Simulation summary

crystal  symmetry  system  observed  functional  remark  result
TiSiC2  R3m, no. 160  (0001)-plane biaxial strain: +2%, cell clamped out of plane  -  rev-vdW-DF2  -  strain energy E_s 12.39 meV/atom; mean in-plane normal stress in the tension-positive convention 8.207 GPa
Mg2ZnCdO4  I-4  -  -  DFT (PBEsol)  without LO-TO splitting  highest Γ-point phonon frequency 542 1/cm
Heusler SnPd2Lu  -  same cell size and shape as ScPd2Sn  unstrained SnPd2Lu (BiF3 type, Fm-3m): band gap = 0 eV (a metal, no gap)  r2SCAN+SOC  -  theoretical E_gap 0.00 eV
cesium potassium indium oxide (CsKIn2O2)  Cm, no. 8  under +1.2% shear between [001] and [010]  -  hybrid DFT (HSE06)  -  theoretical minimum direct band gap 1.935 eV; strain energy E_s 0.241 meV/atom; shearing stress (τ) 0.187 GPa